DFT results

rigid-ion Morse (force field) gives ordered Ge₀.₅Si₀.₅O₂ in Cc, monoclinic (remark: doubtful: it relaxed to a cell whose proportions differ from the given one's by over 8%) an energy measured from that of the Cm ordering with an unlike-pair fraction of 75% of 10.98 meV/atom. r²SCAN+rVV10 predicts that ordered Sn₀.₃₇₅Ge₀.₆₂₅Se in Cm, monoclinic (Cm order with 25% unlike pairs) has an energy measured from that of the Cm ordering with an unlike-pair fraction of 75% of 4.297 meV/atom.